Calculated properties

1. marcasite-type RuAs2 in Pnnm, +2% uniaxial strain along [001]: PBEsol energy relative to the unstrained structure 4.632 meV/atom, uniaxial normal stress (compression negative) 4.477 GPa
2. RbKSb2S4 in C2, +1.6% (001) biaxial strain: PBEsol energy relative to the unstrained structure 1.372 meV/atom, mean in-plane stress (negative in compression) 0.434 GPa
3. GeSi6C in P3m1, +1% (0001) biaxial strain: PET-MAD-S 1.6 (machine-learned potential) energy relative to the unstrained structure 2.336 meV/atom, mean in-plane stress (negative in compression) 2.062 GPa
4. PdP2 in C2/c, -2.4% strain along [001], no Poisson relaxation: MACE-MPA-0 (machine-learned potential) energy relative to the unstrained structure 11.57 meV/atom, uniaxial normal stress (compression negative) -9.358 GPa